First-principles data

HSE predicts that the complex formed by a Li substitutional on Zn and an Al substitutional on Zn in InGaZnO4 (P2/m) (cation-ordered supercell, global-minimum configuration found per charge state) (remark: not checked against measurements) has a V_rel (q = 0) of -8.4 Å3, a rate of change of formation energy with (001) in-plane biaxial tensile strain at charge 0 of 57 meV/% and a strain coefficient of the formation energy for uniaxial stress along [100], tension positive, charge state q = 0 of 23 meV/%.
r²SCAN gives SiO2 (P3121) (alpha-quartz, compressed in the [0001] direction with the remaining stresses relaxed to zero) an initial modulus of elasticity of 104 GPa.